Calculated properties

Within PBEsol, GeN4O2Si2Ti (P1) is found to have a formation energy of -1.5 eV per atom.
LaSbTe (P4/nmm) was studied in PBEsol, where its formation energy equals -1.3 eV per atom.
Within PBE, a sheet of BN (P-6m2) (1 layer) (remark: doubtful: it includes the strain energy of another functional's geometry) is found to have a formation energy of -1.3 eV per atom.
Within LDA, a sheet of monoclinic GaTe (C2/m) (1 layer) (remark: doubtful: it includes the strain energy of another functional's geometry) is found to have a formation energy of -0.3 eV per atom.
Li3NaNb4O12 (C2) was studied in PBEsol, where its formation energy equals -2.6 eV per atom.
Within revPBE+D3(BJ), Br6Cs2PbSn (P4/mmm) is found to have a formation energy of -1.7 eV per atom.
Ge4Si5Sn3 (P31m) was studied in r²SCAN, where its formation energy equals 0.1 eV per atom.
Within revPBE, CaY2Te3Se (Pm) (remark: doubtful: it includes the strain energy of another functional's geometry) is found to have a formation energy of -1.6 eV per atom.
A sheet of Bi2InSbTe6 (Cm) (1-layer) was studied in PBE+D3(BJ), where its formation energy equals -0.1 eV per atom.
A sheet of MoNbSe4 (Pmmn) (1-layer) was studied in PBE+D3(BJ), where its formation energy equals -0.6 eV per atom.
MoTaW2 (C2/c) was studied in PBEsol, where its formation energy equals -0.1 eV per atom.
GaIn2P3 (P3m1) was studied in r²SCAN, where its formation energy equals -0.4 eV per atom.
Within PBE, Al3Ni2 (R-3m) (remark: doubtful: it includes the strain energy of another functional's geometry) is found to have a formation energy of -0.3 eV per atom. As measured, Al3Ni2 (δ, P-3m1) has a formation enthalpy of -283 kJ/mol (298 K).
A sheet of BCGeV (R3m) (1-layer) was studied in LDA (remark: doubtful: it includes the strain energy of another functional's geometry), where its formation energy equals 0.2 eV per atom.
Within LDA, a sheet of S4Ta3Te2 (remark: doubtful: it includes the strain energy of another functional's geometry) is found to have a formation energy of -0.8 eV per atom.
Within PET-OMat-S+D3(BJ) (machine-learned potential), Zn5S4Te (I-4m2) is found to have a formation energy of -0.7 eV per atom.
PtS4Sn (C2/m) was studied in r²SCAN (remark: doubtful: it includes the strain energy of another functional's geometry), where its formation energy equals -0.5 eV per atom.
Within PBE, PbS3Sn4Te2 (R3m) is found to have a formation energy of -0.4 eV per atom.
CoFeSeTe (Pmm2) was studied in rev-vdW-DF2, where its formation energy equals -0.2 eV per atom.
Ge2SbScSe5 (P3m1) was studied in r2SCAN+rVV10 (remark: doubtful: it includes the strain energy of another functional's geometry), where its formation energy equals -0.7 eV per atom.
Within MACE-MPA-0 (machine-learned potential), Al3GaTi3Zr (Pm) is found to have a formation energy of -0.4 eV per atom.
Within PBE, Mg2O2Se2Sn (Cm) (remark: doubtful: it includes the strain energy of another functional's geometry) is found to have a formation energy of -1.4 eV per atom.
Within LDA, W3MoSe4Te3S (Pm) (remark: doubtful: it includes the strain energy of another functional's geometry) is found to have a formation energy of -0.5 eV per atom.
AlBN2 (Pmn21) was studied in PBE (remark: doubtful: it includes the strain energy of another functional's geometry), where its formation energy equals -1.0 eV per atom.
Within PBEsol, NaBiF6 (sodium hexafluorobismuthate) (Fm-3m) is found to have a formation energy of -2.2 eV per atom.
C7GeSi7Sn (R3m) was studied in RPBE (remark: doubtful: it includes the strain energy of another functional's geometry), where its formation energy equals 0.2 eV per atom.
GeSbZr (P4/nmm) was studied in PBEsol, where its formation energy equals -0.7 eV per atom.
GePd6Si2 (P-6) was studied in PET-OMat-S (machine-learned potential), where its formation energy equals -0.7 eV per atom.
Within PET-MAD-S 1.6 (machine-learned potential), ZnSnAs2 (zinc tin diarsenide) (P3m1) is found to have a formation energy of -0.2 eV per atom. As measured, ZnSnAs2 (I-42d) has a formation enthalpy of -58.6 kJ/mol.
Within PBEsol, CoCuNiRu (I-4m2) is found to have a formation energy of 0.2 eV per atom.
HfO8Ti2Zr (P1) was studied in MACE-MPA-0 (machine-learned potential), where its formation energy equals -3.4 eV per atom.
Within SevenNet-0 (machine-learned potential), Br2K2ORb2 (Imm2) is found to have a formation energy of -1.5 eV per atom.